DFT results

At the r2SCAN level, an In atom (bonded to 4 O; 3.10 Å from the defect) at an O vacancy (charge +2; the missing O was bonded to 2 In, 1 Ga and 1 Zn; nearest metals Zn at 1.9 Å, Ga at 2.0 Å, In at 2.3 Å, In at 3.1 Å and In at 3.6 Å) in amorphous InGaZnO4 of low density (5.24 g/cm³) (remark: such values missed their lab check, which had only other elements; a learned potential made the glass; includes a lasting rearrangement of the glass) shows a quadrupole coupling C_Q of ¹¹⁵In of -194 MHz and a field-gradient asymmetry η of 0.64.